DFT results

Calculations on one impact of a neutral 25 eV Xe atom on Si(100)-(2×1), with one Cl on each dimer atom (incident along the normal, aimed at a point 0.1 Å from the highest Si atom, on a line that passes 0.75 Å from Cl 1.9 Å above the top and 0.10 Å from Si at the top, slab at 0 K) with r2SCAN molecular dynamics (remark: not checked against measurements; one trajectory, not a mean) yield a number of the slab's bonds left broken between the atoms that remain, after relaxing of 2 and a number of new bonds in the slab between the atoms that remain, after relaxing of 2.
With PBEsol on r2SCAN geometries, we obtain for Li_i diffusion in Ta4N5 (I4/m) (remark: not checked against measurements; the whole cell distorts, so it may depend on the cell's size; a lower path may be missing) a migration barrier E_m (∥ [001]) of 5.77 eV, an upper bound on the 3D migration barrier of 5.88 eV and a highest saddle-point energy along the Li diffusion path relative to bulk Li of 4.51 eV.
Calculations on interstitial H near the interface of SiO2 on the polar faces of 4H-SiC (2.4 Å into the 4H-SiC from interface 2, the C face, (000-1), of 4H-SiC against SiO2, bonded to 1 C + 1 Si at charge +1, bonded to 1 C at charge -1, Fermi level at the VBM of 4H-SiC, against H2 molecules) with HISS (remark: one site in one model; involves a charge that breaks a bond of the interface's own; not checked against measurements) yield a formation energy of the 0 charge state of 0.38 eV and a formation energy of the -1 charge state of 2.88 eV.
Calculations on cobalt aluminide (CoAl) (Pm-3m) (stretched along [100] with all other stress components relaxed to a constant 4 GPa hydrostatic pressure, stress and strain in excess of their hydrostatic values) with DFT-r2SCAN (remark: run without spin, though a magnetic state lies lower at the highest stress; past the first instability in r2SCAN) yield a ΔV/V_0 at 27.5% tensile strain of 8.5 %, a ΔV/V_0 at 30% tensile strain of 9.3 %, a ΔV/V_0 at 32.5% tensile strain of 10.3 %, a ΔV/V_0 at 35% tensile strain of 11.5 %, a ΔV/V_0 at 37.5% tensile strain of 12.7 % and a ΔV/V_0 at 40% tensile strain of 13.9 %.
Calculations on an O atom (bonded to 1 In and 3 Zn; 3.37 Å from the defect) at an O vacancy (charge 0; the missing O was bonded to 3 In; nearest metals In at 1.5 Å, In at 2.2 Å, In at 2.6 Å, In at 3.5 Å and Zn at 3.5 Å) in amorphous oxide with a metal composition of In:Ga:Zn = 5:1:6 with LAK on r2SCAN geometries (remark: such values missed their lab check; a learned potential made the glass; includes a lasting rearrangement of the glass) yield a ¹⁷O NMR quadrupolar coupling parameter C_Q of -2.86 MHz.
Calculations on the gas-phase dissociation Fe(CO)3(thf)⁺ → Fe(CO)3⁺ + THF (thf: tetrahydrofuran) with ωB97M-V//ωB97X-D3(BJ) (remark: not checked against measurements; far from the other functionals; a ground state's spin is unsure) yield a dissociation energy (T = 0 K) of 1.82 eV.
With BEEF-vdW on rev-vdW-DF2 geometries, we obtain for an ordered monolayer of the phosphonic acid C18H39O3P (R-PO(OH)2 → RPO3H* + H*, R = octadecyl, H* on a surface anion) on uncovered (0001) surface of the hexagonal phase of La2O3 (packing density 4.99 molecules/nm², 2 per supercell) (remark: not checked against measurements; protons moved, so the layer isn't quite the equation's product; includes a rearrangement of the surface) a ΔE_rxn per molecule (vs uncoated surface + gas, negative if favourable) of -2.03 eV.
With rev-vdW-DF2, we obtain for AlH2Cp adsorbed on Al-terminated NiAl(100) (remark: an adsorbate's ring lies on the surface, and has nearly left its metal) a d_min(Al_ads-Al_surf) of 2.63 Å, a d(Al_ads–Ni_surf), shortest of 2.66 Å, a d(C_ads–Al_surf), shortest of 2.03 Å, a d(H_ads–Al_surf), shortest of 1.76 Å, a max. C-C bond length (adsorbate) of 1.57 Å and an internal Al-C bond length of the adsorbate of 1.95 Å.
With B3LYP-D4/C-PCM with no outer waters, we obtain for the neutral complex [Sn(H3SiO4)2(H2O)2] in water (seesaw, singlet, ligand bound by 2 O, protonated at O ×6; ligand, in any protonation state: silicate) an interatomic distance from Sn to the ligand's O donor atom of 2.102 Å, a min. Sn–water bond length of 2.633 Å and a max. tin–water bond length r(Sn–O_w) of 2.643 Å.
With PBEsol ΔSCF on r2SCAN geometries, we obtain for a complex of carbon incorporated on the oxygen sublattice and tungsten incorporated on the hafnium sublattice in monoclinic hafnium oxide (P21/c) (charge +2, on the O site with 3 Hf at 2.04 to 2.14 Å, atom: O with 1 C at 1.48 Å, 1 W at 2.14 Å and 2 Hf at 2.23 to 2.24 Å, 1.5 Å from the defect) (remark: such values missed their lab check) an O 1s binding energy shift with respect to the corresponding site in the pristine bulk of 2.56 eV and an O 1s binding energy minus its site-averaged value in the defect-free lattice of 2.32 eV.
With ωB97M-V/SMD//B3LYP-D4, we obtain for the intermediate in the aqueous oxidation of the Si-H bond of SiH2(GeH3)-H (a cluster model of SiGe) by ClO⁻ (3 further explicit waters, etchant at 1 mol/L, multistep oxidation; at this point: adduct) a bond order (Wiberg) of the Si–H linkage to the departing fragment of 0.84, a charge of the central Si in Knizia's intrinsic atomic orbital scheme of 0.50 e, a leaving H atom charge (IAO) of -0.24 e and a Si–O Wiberg index for the newly created bond of 0.21.
With rev-vdW-DF2, we obtain for Co(CO)4* dissociation to Co(CO)3* and CO* on the Si-terminated CoSi2(111) surface at a precoverage of 8.1 Cl nm⁻² (1.12 nm² surface supercell) (remark: this method missed its lab check on clean surfaces' barriers; the surface itself rearranges) an activation energy (E_a) relative to the adsorbed reactant state of 1.20 eV and an energy of the activated complex relative to the reactant in the gas phase of 0.86 eV.
With r2SCAN on r2SCAN+rVV10 geometries, we obtain for a Ti atom (bonded to 4 F, and to 2 O of the surface) of intact adsorbed TiF4 on α-quartz SiO2(0001) with 9.7 geminal silanols per nm² (coverage 0.70 per nm²) a Bader atomic charge q(Ti) in the electronic ground state of 2.44 e.
With r2SCAN ΔSCF on r2SCAN+rVV10 geometries, we obtain for a C atom (in C2H6Al; bonded to 3 H and Al) of reacted AlMe2Cl (split into C2H6Al (on F, O and Zn) and Cl (on Zn)) on fluorinated wurtzite ZnO(10-10) with 11.9 F per nm² (surface coverage 0.75 nm⁻²) (remark: not checked against measurements; the surface is metastable, as it has a lower form; other products may be lower) a C 1s core-electron binding energy shift (ΔCEBE) relative to C attached to 3 H and Al in an isolated (CH3)2AlCl molecule of -0.96 eV, an initial-state contribution to the C 1s core-level shift relative to C bonded to 3 H and Al in gaseous AlMe2Cl of 0.01 eV and a C 1s CLS final-state contribution (ref. C bonded to 3 H and Al, gaseous AlMe2Cl) of -0.97 eV.
With r2SCAN+rVV10, we obtain for the band of the less bonded N-H stretch of hydrogen-bonded NH2 bonded to Hf and Si (one mode per cell) at the reacting site after the step N-H* + HfCl4 → N-HfCl3* + HCl on (0001) face of beta-Si3N4 carrying 6.0 NH2 sites and 6.0 NH sites per nm² (1.5 nm² supercell) (remark: the product may have lower forms) an average length of the stretching bonds of 1.017 Å, a longitudinal Cartesian force constant between the bonded atoms of 39.4 eV/Å² and a H-bond contact distance between H and Cl of 2.51 Å.
Calculations on bromine transfer from adsorbed MoBr2 to the Si-terminated (10-11) surface of hexagonal MoSi2 to form adsorbed MoBr with rev-vdW-DF2 (remark: this method missed its lab check) yield an activation energy (E_a) relative to the adsorbed reactant state of 0.29 eV.